Computed values

ordered SnSi1.5Ge0.5C2 (space group Cm, #8), neutral Ge on the Si site (next to 2 C), 30-atom supercell, elemental reference states by optB88-vdW (remark: doubtful: it includes the strain energy of another functional's geometry) -> defect formation enthalpy ΔH_f 0.9 eV